Simulation summary

Compound; Space group; Case; Functional; Electron work function [eV]
Y2RhZn; P21/m; (101) surface; r2SCAN meta-GGA; 3.1